Computed values

Task: estimate the r2SCAN+rVV10 result for PdSn₄S₃ in Pm.
Answer: normalized first moment of the occupied S 3p projected density of states about EF -3.69 eV

Task: estimate the r2SCAN result for HfRh5Zn2 in I4/mmm.
Answer: density of states at the Fermi level 0.45 per eV per atom